Task: estimate the HSE06 on r2SCAN geometries result for an O atom (bonded to 3 Ga; 2.68 Å from the defect) at interstitial H (charge -1; as a hydroxyl; nearest metals Ga at 2.4 Å, Ga at 2.5 Å, Ga at 2.5 Å, Ga at 2.6 Å and Ga at 2.7 Å) in a-Ga$_2$O$_3$ (remark: such values missed their lab check; a learned potential made the glass; metals trap two of the electrons, and in HSE06 such forms are almost never as stable as charge +1; includes a lasting rearrangement of the glass).
Answer: quadrupole coupling C_Q of ¹⁷O 5.60 MHz

Task: estimate the transition-state theory on r2SCAN+rVV10 result for a single iridium adatom at a close-packed step of Mo(110) (remark: this method missed its lab check on barriers; the slab's magnetism may be an artefact).
Answer: rate per path of descending the step by a hop (25 °C) 6.6e-09 s⁻¹, rate per path of descending the step by a hop (100 °C) 8e-05 s⁻¹, rate per path of descending the step by a hop (250 °C) 3.6 s⁻¹ and rate per path of descending the step by a hop (400 °C) 1400 s⁻¹

Q: What does HSE06 (partly with r2SCAN force constants) + T-matrix and Boltzmann transport give for Sb on As's site in zinc-blende InAs (F-43m) (neutral, 1e20 defects/cm³) (remark: the same calculation in r2SCAN missed its lab check)?
A: The reduction of the lattice thermal conductivity at 300 K is 18 % and the added thermal resistivity at 300 K is 7.9 m K/kW.

Task: estimate the optB88-vdW//rev-vdW-DF2 result for the W(110) surface reaction step N(CH$_3$)$_2$(s) + CH$_3$OH(s) → HN(CH$_3$)$_2$(s) + CH$_3$O(s), with (s) denoting an adsorbed surface species (remark: not checked against measurements).
Answer: reaction energy (each species adsorbed separately) -0.78 eV

Q: What does DFT (LDA) give for rutile TiO2 ((111) film strained 25% of the way to the lattice of RhO2, space group Cmmm, the ideal rutile cell's axes a ≤ b, single domain at 0 K and fixed strain) (remark: the same calculation in r2SCAN+rVV10 missed its lab check; undoped rutile TiO2 comes out much too soft)?
A: The permittivity between fields of ±1 MV/cm (normal to the film) is 226, the polarization induced by 1 MV/cm (normal to the film) is 19.94 μC/cm² and the energy density stored at 1 MV/cm (normal to the film) is 8.79 J/cm³.

Task: estimate the r2SCAN+rVV10 result for the reaction Si-O + HF → Si-F + H-O of one molecule with one Si-O bond in non-crystalline SiOₓ of composition x = 1.75 (Si$_{40}$O$_{70}$ cell) (at one 1.63 Å bond picked as typical, with the attacked Si bonded to 3 O and 1 Si, and the leaving O to 2 Si at an angle of 147° to the bond) (remark: barely checked against measurements; the glass is a bond-switching model; probably about 0.2 eV too low, to judge by coupled cluster on molecules; the attacked bond doesn't fully break).
Answer: transition-state energy (relative to the free gas and the empty glass) 1.17 eV and activation barrier (from the molecule's lowest state beside the bond) 1.59 eV

Task: estimate the rev-vdW-DF2 result for an ordered monolayer of the thiol C4H10S (R-SH → RS* + H*, R = butyl, H* on a surface anion) on bare (001)-oriented monoclinic HfO$_2$ surface (2.53 molecules per nm², 2 per cell) (remark: not checked against measurements).
Answer: reaction energy per molecule (from the uncoated surface and the gas, negative if favourable) -1.83 eV and reaction energy per area (from the uncoated surface and the gas, negative if favourable) -4.6 eV/nm²

Task: estimate the r2SCAN-D4//ωB97X-D3(BJ) result for the gas-phase ion-pair formation e⁻ + TaF5(SMe2) → TaF5⁻ + Me2S⁺ + e⁻ (remark: not checked against measurements).
Answer: thermochemical threshold energy at 0 K 8.34 eV